DFT-PBEsol gives HoNiGe2 (space group Cmcm) an a-axis length of 4.089 Å, a lattice constant b of 16.66 Å, a c-axis lattice parameter of 4.071 Å, a mass per unit volume of 8.835 g/cc, a mean nearest-neighbour distance of 2.494 Å and a shortest interatomic distance d_min of 2.269 Å.